Calculated properties

fergusonite LaNbO4 (space group C2/c) was studied in r2SCAN meta-GGA, where its calculated density equals 5.85 g/cm3, its energy above the convex hull of competing phases equals -84 meV/atom and its E$_{coh}$ equals 7.05 eV per atom. In experiments on it, the density is 5.906 g/cm³ (monoclinic, powder, X-ray density, XRD unit cell).